At the r2SCAN+rVV10 level, the etch step (*Si)2(*SiH)SiBr + H2O(g) → (*Si)2SiBr(OH) + *SiH2 (H2O breaking the Si-Si dimer bond) on (100) silicon with a 2×1 dimer reconstruction and every dimer atom singly H-terminated (cell area 1.18 nm²) (remark: not checked against measurements) shows a reactant adsorption energy (negative if bound) of -0.29 eV and a reaction energy from separated reactants to product of -0.81 eV.
According to ωB97M-V//r2SCAN+rVV10, the reaction O-AlMe(OiPr)* + H → O-AlMe* + iPrOH (ligand's removal by a hydrogen atom; following O-H* + AlMe2(OiPr) → O-AlMe(OiPr)* + CH4; the grafted Al is bonded to one O and one OH of the surface) on α-cristobalite SiO₂(101) with 4.9 single Si-OH groups per nm² (1.63 nm² supercell) (remark: not checked against measurements) has an adsorption energy before reaction (negative if bound) of 0.04 eV, an overall reaction energy, from separated reactants to separated products of 1.23 eV, a ΔE_rxn from the separated reactants to the adsorbed products, prior to desorption of 0.57 eV and a desorption energy of the gaseous product of 0.65 eV.
According to HSE06-D3(BJ)//r2SCAN+rVV10 with a ωB97M-V cluster correction, the etch step (*GeF)(*Si)2SiF + HF(g) → (*Si)2SiF2 + *GeHF (HF breaking the Si-Ge dimer bond) on (100)-oriented Si₀.₅Ge₀.₅ with a 2×1 surface whose dimer atoms each carry one F (1.22 nm² surface cell, reaction at Si breaking its 2.47 Å bond, initial-state bond distances 1.60 Å (F), 2.35 Å (Si), 2.36 Å (Si) and 2.47 Å (Ge)) (remark: not checked against measurements; one random arrangement of the alloy) has a reactant adsorption energy (negative if bound) of -0.41 eV and a reaction energy from separated reactants to product of -1.75 eV.